DFT results

Task: estimate the r²SCAN result for Si on Ti's site in alpha-Ti in P63/mmc (remark: the same calculation in PBEsol missed its lab check).
Answer: relaxation volume -7.2 Å3, dE_f/dε for biaxial strain in the (001) plane, tension positive 65 meV/% and strain derivative of the defect formation energy under uniaxial tension along [100] 20 meV/%